Formula & Theory & Magnetic moment [μB per atom] \\
\hline
B33 TiNi & r2SCAN meta-GGA & 0.00 \\